First-principles data

crystal & space group & theory & remark & formation energy from the elements [eV per atom] \\
\hline
W$_2$Sn$_2$SSe$_7$ & P3m1 & DFT (LDA) & doubtful: it includes the strain energy of another functional's geometry & -0.23 \\